First-principles data

crystal & symmetry & method & DOS within ~0.2 eV of EF [states/eV per atom] \\
\hline
PbReS₂Se₂ & P3m1, #156 & rev-vdW-DF2 & 0.801 \\